{"formula": "ScCrO4", "sg": "Cmcm", "xc": "r2SCAN+rVV10", "DOS near EF (about ±0.4 eV) [states/eV per atom]": 0.354, "spin polarization ratio near the Fermi energy [%]": 99.98, "maximum spin magnetic moment on a single atom [μ_B]": 0.850}
{"formula": "half-Heusler MgNiSb", "sg": "F-43m", "xc": "GGA-PBEsol", "DOS near EF (about ±0.4 eV) [states/eV per atom]": 0.471}
{"formula": "NbMoO5", "sg": "P4/nmm", "case": "F-on-O substitution (next to 1 Nb), on 1 of 20 sublattice sites", "xc": "r²SCAN", "DOS near EF (about ±0.4 eV) [states/eV per atom]": 0.354}
{"formula": "ZrS", "sg": "P4/nmm", "case": "Li-on-Zr substitution, dopant: Li, 25%", "xc": "WC", "remark": "doubtful: this method may have relaxed the cell to another structure than the given one", "DOS near EF (about ±0.4 eV) [states/eV per atom]": 0.521}
{"formula": "Ta3WS6Se2", "sg": "Imm2", "case": "neutral Se vacancy, 24-site supercell", "xc": "optPBE-vdW", "DOS near EF (about ±0.4 eV) [states/eV per atom]": 0.360}
{"formula": "Nb3S4", "sg": "P63/m", "case": "Zr-on-Nb substitution, on 1 of 12 sublattice sites", "xc": "r2SCAN+rVV10", "DOS near EF (about ±0.4 eV) [states/eV per atom]": 0.335}
{"formula": "TaWSe2Te2", "sg": "P3m1", "case": "neutral Ta vacancy (next to 3 Se and 3 Te), 36-atom cell", "xc": "r²SCAN", "DOS near EF (about ±0.4 eV) [states/eV per atom]": 0.332}
{"formula": "Rb2NaMgF6", "sg": "I4/mmm", "case": "Ba-on-Rb substitution, on 1 of 6 sublattice sites", "xc": "LDA", "DOS near EF (about ±0.4 eV) [states/eV per atom]": 1.270}